Computed values

SevenNet-0+D3(BJ) (machine-learned potential) predicts that Bi3SbSeTe5 in Cm has a formation energy from the elements of -0.26 eV/atom.